DFT results

formula  system  method  remark  average distance between the defect Li atom and 3 neighboring Si atoms [Å]
elemental silicon  Pt_{Si}-Li_{i} pair, defect charge 0, Cs symmetry, near-C3v geometry  PBEsol at r2SCAN's lattice  the ground state's spin is unsure; may depend on the cell's size and k-points  2.452